At the r2SCAN on HSE06 geometries level, a Sc_Si center in sinoite (disilicon dinitride oxide) (+1 charge state, S = 1, near-C1 symmetry) shows a summed spin population Σρ(N) of 1.86 electrons, a summed spin population Σρ(O) of 0.18 electrons, a summed spin population Σρ(Sc) of -0.01 electrons and a summed spin population Σρ(Si) of -0.02 electrons.
According to r2SCAN on HSE06 geometries, the (N_O–V_Y) defect complex in cubic yttrium oxide (space group Ia-3, #206) (+1 charge state, spin-1/2, at the Y site with 6 O neighbors at an average distance of 2.28 Å, near-C1 symmetry) has a summed spin population Σρ(N) of 0.63 electrons, a summed spin population Σρ(O) of 0.34 electrons and a summed spin population Σρ(Y) of 0.03 electrons.
According to r2SCAN on HSE06 geometries, the (N_O–Na_Zn) defect complex in zinc oxide (defect charge -1, electron spin 1/2, point symmetry close to C_3v) has a summed spin population Σρ(N) of 0.83 electrons, a summed spin population Σρ(Na) of 0.03 electrons, a summed spin population Σρ(O) of 0.09 electrons and a summed spin population Σρ(Zn) of 0.05 electrons.
At the DD-PBE0 on HSE06 geometries level, a Pd_Si center in beta-silicon nitride (spin-1/2 center with charge -3 and roughly C1 symmetry) shows a summed spin population Σρ(N) of 0.28 electrons, a summed spin population Σρ(Pd) of 0.66 electrons and a summed spin population Σρ(Si) of 0.05 electrons.